Simulation summary

Task: estimate the SOGGA result for ordered Ba₀.₂₅Sr₀.₇₅O₂ in Immm, orthorhombic (remark: doubtful: it includes the strain energy of another functional's geometry).
Answer: energy of mixing from BaO2 and SrO2 in the I4/mmm structure 13.12 meV/atom